DFT (LDA) run on epsilon-tricobalt nitride finished: density of states N(E) averaged over approximately E_F ± 0.4 eV = 1.284 states/eV per atom, near-E_F spin polarization = -29.87 %, highest spin magnetic moment among all atomic sites = 0.627 Bohr magnetons
SevenNet-0 (machine-learned potential) run on SbVO4 in P21/c, (001) surface, 5.2 Å film (remark: not the ground state) finished: surface energy σ = 0.81 J m-2
SevenNet-0 (machine-learned potential) run on SrPb3Sb2O in Imm2, no. 44 (remark: doubtful: it relaxed to a cell whose proportions differ from the given one's by over 8%) finished: V/N = 29.6 Å^3/atom
r2SCAN+rVV10 run on CaGa4O7 in C2/c, no. 15, substitutional molybdenum impurity at the gallium site (Mo_Ga) (site 2 of 2), 1 in 16 (remark: doubtful: it includes the strain energy of another functional's geometry) finished: ΔE_sub = 3.28 eV